Simulation summary

| compound | case | theory | remark | Mo 3d5/2 core-electron binding energy (CEBE) from E_F on a scale anchored to one measured line [eV] | Mo 3d5/2 core-level shift with respect to the substrate line [eV] |
|---|---|---|---|---|---|
| Mo(110) surface with a 1/2 ML (2×1) oxygen overlayer in threefold sites | surface Mo atom (bonded to O and 10 Mo, and to S of the adsorbate; 1.1 Å below the adsorbate-free surface's top heavy atom) beside reacted BuSH (split into C4H9S (on Mo) and H (on Mo)), coverage 0.89 per nm² | RPBE ΔSCF on r2SCAN+rVV10 geometries | its lab check passed, but had no case like this; other products may be lower | 228.07 | 0.18 |